Simulation summary

HSE06 + spin-orbit coupling predicts that the interface of InAs with InAs0.375P0.1875Sb0.4375 grown on GaSb(001) has a band offset CBM(InAs0.375P0.1875Sb0.4375) − CBM(InAs) of 0.298 eV, a band offset VBM(InAs) − VBM(InAs0.375P0.1875Sb0.4375) of -0.363 eV, a computed Eg(InAs) of 0.263 eV and a computed Eg(InAs0.375P0.1875Sb0.4375) of 0.198 eV.

dielectric-dependent PBE0 gives amorphous Ti0.7Nb0.3O2.15 on 4H-SiC (remark: a learned potential made the glass) a computed Eg of the dielectric of 5.05 eV.

r²SCAN+rVV10 gives R32 Ni3Se2(10-11) on Pna21 CdP2(100) (remark: this method failed a lab check: work of separation) an interface separation energy of 0.701 J m⁻².

r²SCAN+rVV10 predicts that P63/mmc Zr(10-11) on Cmcm NbB(010), fit 2 has an interface separation energy of 4.50 J m⁻², a shortest interatomic distance across the interface of 2.73 Å and a contact potential across the interface of -0.240 eV.